Computed values

The band of the bend of OH bonded to Si (the higher in wavenumber of 2 such; one mode per cell) at the reacting site after the step Hf-O-H* + InMe3 → Hf-O-InMe2* + CH4 (earlier: HfCl4 binds at O-H and loses Cl as HCl, then H2O replaces the grafted group's Cl with OH, releasing HCl (three times)) on hydroxylated (101) face of α-cristobalite SiO2 with 4.9 OH nm⁻² present as single silanols (cell covering 1.6 square nanometres) was studied in PBEsol (remark: not checked against measurements; noisy force constants; the product may have lower forms; rough, from few k-points), where its in-plane IR intensity per cell (x + y) equals 3.6 km/mol.
The band of the Si-H stretch of SiH bonded to three Si (2 modes per cell) beside the reacting site before the step AsH3(g) → AsH2* + H* (at two bonded surface atoms (bare Ge and bare Ge)) on otherwise hydrogen-terminated Si(110) surface (cell covering 1.3 square nanometres) was studied in PBEsol (remark: not checked against measurements), where its IR intensity per cell from the dynamic dipole normal to the surface equals 18 km/mol.